We ran HSE06 on Mg on Si's site next to O on N's site in beta-Si3N4 (P63/m) (charge 0, spin 1/2, on the N site with 3 Si at a mean 1.74 Å, about C1 symmetry, nucleus: N with 2 Si at 1.74 Å and 1 Mg at 2.00 Å, with the most spin) and found that its isotropic part of the nitrogen-14 hyperfine tensor is 23.6 MHz, its b(¹⁴N) in A∥ = a + 2b is 35.8 MHz, its ¹⁴N nuclear quadrupole coupling constant is 4.87 MHz, its nuclear quadrupole coupling asymmetry η is 0.69, its local spin population from Voronoi analysis is 0.737 electrons and its s-orbital spin population in the atom's PAW sphere is 0.018 electrons.